Calculated properties

We ran rVV10 on Nb_Ta in Ta2Pt3S2Se8 (P-1, No. 2) (sublattice concentration 1/4) and found that its D(E) averaged from about 0.4 eV below to about 0.4 eV above E_F is 0.347 states/eV per atom.
When Cs2SnBr3ClI2 (Fmm2, No. 42) is calculated with r2SCAN, the m_e* is 0.38 m0.
When Cs2PdSe2 (Pbam, No. 55) is calculated with PBEsol, the transverse elastic wave velocity in the polycrystal is 1.432 km s⁻¹ and the Debye temperature from elastic wave velocities is 151.5 K.
When PdNi2Sn4 (P-1, No. 2) is calculated with PBEsol, the atomic volume is 18.4 A^3/atom.